First-principles data

| Crystal | Space group | Case | Method | Remark | Substitution energy [eV] |
|---|---|---|---|---|---|
| defect chalcopyrite CdAl2Te4 | I-4 | Pb dopant on an Al site (site 2 of 2), sublattice concentration 1/10 | DFT (LDA) | doubtful: it includes the strain energy of another functional's geometry | 1.51 |
| ordered Sn0.25Ge0.375Si0.375 | P1 | Bi dopant on a Sn site (next to 3 Si and 1 Sn), sublattice concentration 1/8 | DFT (LDA) | doubtful: it includes the strain energy of another functional's geometry | 0.98 |
| Si2CGe | P3m1 | Sb dopant on a Ge site, sublattice concentration 1/9 | PET-OMat-S (machine-learned potential) | - | 1.52 |
| Na3AsS4 | I-43m | Sn substituting for As, 1 in 4 | DFT (PBEsol) | - | 0.36 |
| Pt3CuAl4 | R3 | Au substituting for Cu, 1 in 4 | DFT (r2SCAN) | - | -0.08 |
| Cu2ZnGeTe4 | I-4 | Al substituting for Zn, 1 in 5 | r2SCAN+rVV10 | doubtful | 0.13 |
| Ga3Al3P2As4 | P3m1 | Sn dopant on a Ga site (site 1 of 3), sublattice concentration 1/9 | MACE-MPA-0 (machine-learned potential) | - | 0.81 |
| ordered Ge0.25Si0.75O2 | C2 | Sb dopant on a Si site (site 1 of 2), sublattice concentration 1/12 | DFT (PBEsol) | - | 6.52 |
| FeCoNi | P3m1 | Zn dopant on a Fe site, sublattice concentration 1/9 | DFT (PBEsol) | - | -0.27 |
| GaAlAsBi | R3m | Cd dopant on a Ga site, sublattice concentration 1/7 | DFT (LDA) | - | 0.59 |
| α-YAl3 | - | Sn dopant on an Al site, sublattice concentration 1/18 | MACE-MPA-0 (machine-learned potential) | - | 0.33 |
| AuLi3 | Fm-3m | Ag dopant on an Au site, sublattice concentration 1/8 | PW91 | - | 1.03 |
| cubic In2Ge2O7 | - | Mg dopant on an In site, sublattice concentration 1/8 | MACE-MPA-0 (machine-learned potential) | - | -1.59 |
| ZrVS4 | P-6m2 | Cl dopant on a S site (next to 3 Zr), biaxial ε_∥ = +1% on (0001), doping level 1/16 | PBE+D3(BJ) | - | -0.83 |
| Hf3WSi8 | Amm2 | Zr dopant on a Hf site (site 2 of 2), sublattice concentration 1/12 | PET-OMat-S (machine-learned potential) | doubtful: the cells may differ in a second way, such as a distortion that only some of them made, so their differences needn't come from the stated change | -0.46 |
| ordered Mg0.25Zn0.75O | P3m1 | Ag dopant on a Mg site, sublattice concentration 1/4 | PW91 | doubtful: it includes the strain energy of another functional's geometry | 6.47 |